DFT-HSE06 predicts that Os1 Si1 Ti1 (#46) (at the r2SCAN equilibrium geometry, lattice constants ordered c < a < b) has a ballistic conductance per unit area across the (001) plane of 0.114 ×10¹⁵ S/m², a ballistic conductance per unit area across the (100) plane of 0.209 ×10¹⁵ S/m², a ballistic conductance per unit area across the (010) plane of 0.104 ×10¹⁵ S/m², a ballistic conductance per unit area across the (110) plane of 0.199 ×10¹⁵ S/m², a ballistic conductance per unit area across the (101) plane of 0.173 ×10¹⁵ S/m² and a ballistic conductance per unit area across the (011) plane of 0.119 ×10¹⁵ S/m².
r2SCAN with spin–orbit coupling predicts that CaZn2Ge2 (I4/mmm) (r2SCAN structure) has a ballistic conductance per unit area across the (001) plane of 0.281 ×10¹⁵ S/m², a ballistic conductance per unit area across the (100) plane of 0.322 ×10¹⁵ S/m², a ballistic conductance per unit area across the (110) plane of 0.323 ×10¹⁵ S/m², a ballistic conductance per unit area across the (101) plane of 0.320 ×10¹⁵ S/m² and a ballistic conductance per unit area across the (111) plane of 0.322 ×10¹⁵ S/m².
DFT-r2SCAN gives silver antimony telluride (#123) (structure optimized with r2SCAN) (remark: without dispersion, so weakly bound layers or chains may lie too far apart; the lattice has imaginary phonons at 295 K in one or more functionals) a ballistic conductance per unit area across the (001) plane of 0.278 ×10¹⁵ S/m², a ballistic conductance per unit area across the (100) plane of 0.419 ×10¹⁵ S/m², a ballistic conductance per unit area across the (110) plane of 0.367 ×10¹⁵ S/m², a ballistic conductance per unit area across the (101) plane of 0.411 ×10¹⁵ S/m² and a ballistic conductance per unit area across the (111) plane of 0.387 ×10¹⁵ S/m².
DFT-PBEsol gives Pt2 Sc1 Si1 (#63) (after r2SCAN structural relaxation, unit cell with a < c < b) a ballistic conductance per unit area across the (001) plane of 0.267 ×10¹⁵ S/m², a ballistic conductance per unit area across the (100) plane of 0.468 ×10¹⁵ S/m², a ballistic conductance per unit area across the (010) plane of 0.238 ×10¹⁵ S/m², a ballistic conductance per unit area across the (110) plane of 0.457 ×10¹⁵ S/m², a ballistic conductance per unit area across the (101) plane of 0.422 ×10¹⁵ S/m² and a ballistic conductance per unit area across the (011) plane of 0.271 ×10¹⁵ S/m².
LAK predicts that TaOsTe4 (Pmn21) (r2SCAN structure, axes a < b < c) (remark: without dispersion, so weakly bound layers or chains may lie too far apart) has a ballistic conductance per unit area across the (111) plane of 0.181 ×10¹⁵ S/m².
LAK gives CaRh2B2 (Fddd) (r2SCAN structure, axes a < b < c) a ballistic conductance per unit area across the (001) plane of 0.120 ×10¹⁵ S/m², a ballistic conductance per unit area across the (100) plane of 0.190 ×10¹⁵ S/m², a ballistic conductance per unit area across the (010) plane of 0.205 ×10¹⁵ S/m², a ballistic conductance per unit area across the (110) plane of 0.197 ×10¹⁵ S/m², a ballistic conductance per unit area across the (101) plane of 0.191 ×10¹⁵ S/m² and a ballistic conductance per unit area across the (011) plane of 0.184 ×10¹⁵ S/m².
DFT-r2SCAN predicts that Li2 Pd1 Sb1 (#216) (structure optimized with r2SCAN) has a ballistic conductance per unit area across the (001) plane of 0.624 ×10¹⁵ S/m², a ballistic conductance per unit area across the (110) plane of 0.632 ×10¹⁵ S/m² and a ballistic conductance per unit area across the (111) plane of 0.659 ×10¹⁵ S/m².
LAK predicts that Ga1 Lu6 Ni2 (#71) (r2SCAN-optimized geometry with lattice parameters a < b < c) has a ballistic conductance per unit area across the (001) plane of 0.169 ×10¹⁵ S/m², a ballistic conductance per unit area across the (100) plane of 0.287 ×10¹⁵ S/m², a ballistic conductance per unit area across the (010) plane of 0.207 ×10¹⁵ S/m², a ballistic conductance per unit area across the (110) plane of 0.248 ×10¹⁵ S/m², a ballistic conductance per unit area across the (101) plane of 0.242 ×10¹⁵ S/m² and a ballistic conductance per unit area across the (011) plane of 0.192 ×10¹⁵ S/m².
DFT-PBEsol predicts that Pd2 Si2 Sr1 (#139) (structure optimized with r2SCAN) has a ballistic conductance per unit area across the (001) plane of 0.621 ×10¹⁵ S/m², a ballistic conductance per unit area across the (100) plane of 0.696 ×10¹⁵ S/m², a ballistic conductance per unit area across the (110) plane of 0.674 ×10¹⁵ S/m², a ballistic conductance per unit area across the (101) plane of 0.701 ×10¹⁵ S/m² and a ballistic conductance per unit area across the (111) plane of 0.689 ×10¹⁵ S/m².
r2SCAN with spin–orbit coupling gives ScPdZn (Cmcm) (r2SCAN structure, axes a < c < b) a ballistic conductance per unit area across the (111) plane of 0.611 ×10¹⁵ S/m².
RPBE gives Au3 Cd1 (#221) (remark: not checked against measurements) a ballistic conductance per unit area across the (001) plane of 0.811 ×10¹⁵ S/m², a ballistic conductance per unit area across the (110) plane of 0.848 ×10¹⁵ S/m², a ballistic conductance per unit area across the (111) plane of 0.823 ×10¹⁵ S/m² and an orientation-averaged ballistic conductance per unit area of 0.825 ×10¹⁵ S/m².
r2SCAN with spin–orbit coupling predicts that MgIn (P4/mmm) (r2SCAN structure) has a ballistic conductance per unit area across the (001) plane of 0.840 ×10¹⁵ S/m², a ballistic conductance per unit area across the (100) plane of 0.888 ×10¹⁵ S/m², a ballistic conductance per unit area across the (110) plane of 0.974 ×10¹⁵ S/m², a ballistic conductance per unit area across the (101) plane of 0.880 ×10¹⁵ S/m² and a ballistic conductance per unit area across the (111) plane of 0.965 ×10¹⁵ S/m².
DFT-HSE06 predicts that Ge4 Ni4 Sc3 (#71) (r2SCAN-optimized geometry with lattice parameters a < b < c) has a ballistic conductance per unit area across the (001) plane of 0.231 ×10¹⁵ S/m², a ballistic conductance per unit area across the (100) plane of 0.342 ×10¹⁵ S/m², a ballistic conductance per unit area across the (010) plane of 0.231 ×10¹⁵ S/m², a ballistic conductance per unit area across the (110) plane of 0.321 ×10¹⁵ S/m², a ballistic conductance per unit area across the (101) plane of 0.336 ×10¹⁵ S/m² and a ballistic conductance per unit area across the (011) plane of 0.236 ×10¹⁵ S/m².
DFT-HSE06 predicts that Cu1 Hf5 Pb3 (#193) (structure optimized with r2SCAN) has a ballistic conductance per unit area across the (0001) plane of 0.584 ×10¹⁵ S/m², a ballistic conductance per unit area across the (10$\bar{1}$0) plane of 0.252 ×10¹⁵ S/m², a ballistic conductance per unit area across the (11$\bar{2}$0) plane of 0.253 ×10¹⁵ S/m² and a ballistic conductance per unit area across the (10$\bar{1}$1) plane of 0.490 ×10¹⁵ S/m².
DFT-PBEsol predicts that YPdZn (Pnma) (r2SCAN structure, axes b < a < c) has a ballistic conductance per unit area across the (001) plane of 0.308 ×10¹⁵ S/m², a ballistic conductance per unit area across the (100) plane of 0.446 ×10¹⁵ S/m², a ballistic conductance per unit area across the (010) plane of 0.601 ×10¹⁵ S/m², a ballistic conductance per unit area across the (110) plane of 0.604 ×10¹⁵ S/m², a ballistic conductance per unit area across the (101) plane of 0.394 ×10¹⁵ S/m² and a ballistic conductance per unit area across the (011) plane of 0.552 ×10¹⁵ S/m².
LAK predicts that In3 Ir1 (#62) (at the r2SCAN equilibrium geometry, lattice constants ordered c < a < b) has a ballistic conductance per unit area across the (001) plane of 0.340 ×10¹⁵ S/m², a ballistic conductance per unit area across the (100) plane of 0.335 ×10¹⁵ S/m², a ballistic conductance per unit area across the (010) plane of 0.364 ×10¹⁵ S/m², a ballistic conductance per unit area across the (110) plane of 0.329 ×10¹⁵ S/m², a ballistic conductance per unit area across the (101) plane of 0.324 ×10¹⁵ S/m² and a ballistic conductance per unit area across the (011) plane of 0.332 ×10¹⁵ S/m².
DFT-HSE06 gives antiperovskite Sc$_{3}$TlC (structure optimized with r2SCAN) (remark: its Fermi surface is small, so slight doping could change this greatly) a ballistic conductance per unit area across the (001) plane of 0.0217 ×10¹⁵ S/m², a ballistic conductance per unit area across the (110) plane of 0.0196 ×10¹⁵ S/m² and a ballistic conductance per unit area across the (111) plane of 0.0201 ×10¹⁵ S/m².
DFT-r2SCAN predicts that Au4Al (P213) (r2SCAN structure) has a ballistic conductance per unit area across the (001) plane of 0.343 ×10¹⁵ S/m², a ballistic conductance per unit area across the (110) plane of 0.349 ×10¹⁵ S/m² and a ballistic conductance per unit area across the (111) plane of 0.352 ×10¹⁵ S/m².
DFT-HSE06 predicts that TaMo2B2 (P4/mbm) (r2SCAN structure) has a ballistic conductance per unit area across the (001) plane of 0.693 ×10¹⁵ S/m², a ballistic conductance per unit area across the (100) plane of 0.698 ×10¹⁵ S/m², a ballistic conductance per unit area across the (110) plane of 0.665 ×10¹⁵ S/m², a ballistic conductance per unit area across the (101) plane of 0.710 ×10¹⁵ S/m² and a ballistic conductance per unit area across the (111) plane of 0.714 ×10¹⁵ S/m².
DFT-r2SCAN predicts that PdCd (P4/mmm) (remark: not checked against measurements) has a ballistic conductance per unit area across the (001) plane of 0.814 ×10¹⁵ S/m², a ballistic conductance per unit area across the (100) plane of 0.608 ×10¹⁵ S/m², a ballistic conductance per unit area across the (110) plane of 0.519 ×10¹⁵ S/m², a ballistic conductance per unit area across the (101) plane of 0.636 ×10¹⁵ S/m², a ballistic conductance per unit area across the (111) plane of 0.613 ×10¹⁵ S/m² and an orientation-averaged ballistic conductance per unit area of 0.636 ×10¹⁵ S/m².
RPBE gives Al1 Nb1 Ni2 (#225) (remark: not checked against measurements; the lattice has imaginary phonons at 295 K in one or more functionals) a ballistic conductance per unit area across the (001) plane of 0.549 ×10¹⁵ S/m², a ballistic conductance per unit area across the (110) plane of 0.576 ×10¹⁵ S/m², a ballistic conductance per unit area across the (111) plane of 0.599 ×10¹⁵ S/m² and an orientation-averaged ballistic conductance per unit area of 0.577 ×10¹⁵ S/m².
r2SCAN with spin–orbit coupling gives Al3 La1 Ni2 (#63) (crystal structure from r²SCAN, lattice constants ordered c < b < a) a ballistic conductance per unit area across the (001) plane of 0.347 ×10¹⁵ S/m², a ballistic conductance per unit area across the (100) plane of 0.435 ×10¹⁵ S/m², a ballistic conductance per unit area across the (010) plane of 0.367 ×10¹⁵ S/m², a ballistic conductance per unit area across the (110) plane of 0.400 ×10¹⁵ S/m², a ballistic conductance per unit area across the (101) plane of 0.364 ×10¹⁵ S/m² and a ballistic conductance per unit area across the (011) plane of 0.336 ×10¹⁵ S/m².
DFT-PBEsol predicts that Al7 Ca3 Cu2 (#166) (structure optimized with r2SCAN) has a ballistic conductance per unit area across the (0001) plane of 0.353 ×10¹⁵ S/m², a ballistic conductance per unit area across the (10$\bar{1}$0) plane of 0.529 ×10¹⁵ S/m², a ballistic conductance per unit area across the (11$\bar{2}$0) plane of 0.543 ×10¹⁵ S/m² and a ballistic conductance per unit area across the (10$\bar{1}$1) plane of 0.524 ×10¹⁵ S/m².
r2SCAN with spin–orbit coupling gives Ge4 Lu3 (#63) (r2SCAN-optimized geometry with lattice parameters a < b < c) a ballistic conductance per unit area across the (001) plane of 0.288 ×10¹⁵ S/m², a ballistic conductance per unit area across the (100) plane of 0.316 ×10¹⁵ S/m², a ballistic conductance per unit area across the (010) plane of 0.248 ×10¹⁵ S/m², a ballistic conductance per unit area across the (110) plane of 0.309 ×10¹⁵ S/m², a ballistic conductance per unit area across the (101) plane of 0.314 ×10¹⁵ S/m² and a ballistic conductance per unit area across the (011) plane of 0.250 ×10¹⁵ S/m².
r2SCAN with spin–orbit coupling gives Ag5 Sr1 (#191) (remark: not checked against measurements) a ballistic conductance per unit area across the (0001) plane of 0.757 ×10¹⁵ S/m², a ballistic conductance per unit area across the (10$\bar{1}$0) plane of 0.521 ×10¹⁵ S/m², a ballistic conductance per unit area across the (11$\bar{2}$0) plane of 0.534 ×10¹⁵ S/m², a ballistic conductance per unit area across the (10$\bar{1}$1) plane of 0.696 ×10¹⁵ S/m² and an orientation-averaged ballistic conductance per unit area of 0.626 ×10¹⁵ S/m².
DFT-PBEsol gives TiNiGe (Pnma) (r2SCAN structure, axes b < a < c) a ballistic conductance per unit area across the (111) plane of 0.0744 ×10¹⁵ S/m².
r2SCAN with spin–orbit coupling predicts that Heusler Au2ZrIn (Fm-3m) (r2SCAN structure) has a ballistic conductance per unit area across the (001) plane of 0.488 ×10¹⁵ S/m², a ballistic conductance per unit area across the (110) plane of 0.504 ×10¹⁵ S/m² and a ballistic conductance per unit area across the (111) plane of 0.538 ×10¹⁵ S/m².
r2SCAN with spin–orbit coupling gives Sc3RhC4 (Immm) (r2SCAN structure, axes a < b < c) (remark: the lattice has imaginary phonons at 295 K in one or more functionals) a ballistic conductance per unit area across the (111) plane of 0.486 ×10¹⁵ S/m².
LAK gives Li4La3Ge4 (Immm) (r2SCAN structure, axes a < b < c) a ballistic conductance per unit area across the (001) plane of 0.173 ×10¹⁵ S/m², a ballistic conductance per unit area across the (100) plane of 0.266 ×10¹⁵ S/m², a ballistic conductance per unit area across the (010) plane of 0.127 ×10¹⁵ S/m², a ballistic conductance per unit area across the (110) plane of 0.242 ×10¹⁵ S/m², a ballistic conductance per unit area across the (101) plane of 0.263 ×10¹⁵ S/m² and a ballistic conductance per unit area across the (011) plane of 0.156 ×10¹⁵ S/m².
r2SCAN with spin–orbit coupling gives alpha-La$_{3}$Al$_{11}$ (r2SCAN-optimized geometry with lattice parameters a < b < c) a ballistic conductance per unit area across the (001) plane of 0.290 ×10¹⁵ S/m², a ballistic conductance per unit area across the (100) plane of 0.279 ×10¹⁵ S/m², a ballistic conductance per unit area across the (010) plane of 0.290 ×10¹⁵ S/m², a ballistic conductance per unit area across the (110) plane of 0.283 ×10¹⁵ S/m², a ballistic conductance per unit area across the (101) plane of 0.280 ×10¹⁵ S/m² and a ballistic conductance per unit area across the (011) plane of 0.296 ×10¹⁵ S/m².
LAK predicts that YAu2Si2 (I4/mmm) (remark: not checked against measurements) has a ballistic conductance per unit area across the (001) plane of 0.421 ×10¹⁵ S/m², a ballistic conductance per unit area across the (100) plane of 0.414 ×10¹⁵ S/m², a ballistic conductance per unit area across the (110) plane of 0.406 ×10¹⁵ S/m², a ballistic conductance per unit area across the (101) plane of 0.424 ×10¹⁵ S/m², a ballistic conductance per unit area across the (111) plane of 0.412 ×10¹⁵ S/m² and an orientation-averaged ballistic conductance per unit area of 0.425 ×10¹⁵ S/m².
LAK gives Ca1 Cu2 Si2 (#139) (structure optimized with r2SCAN) a ballistic conductance per unit area across the (001) plane of 0.664 ×10¹⁵ S/m², a ballistic conductance per unit area across the (100) plane of 0.559 ×10¹⁵ S/m², a ballistic conductance per unit area across the (110) plane of 0.551 ×10¹⁵ S/m², a ballistic conductance per unit area across the (101) plane of 0.586 ×10¹⁵ S/m² and a ballistic conductance per unit area across the (111) plane of 0.565 ×10¹⁵ S/m².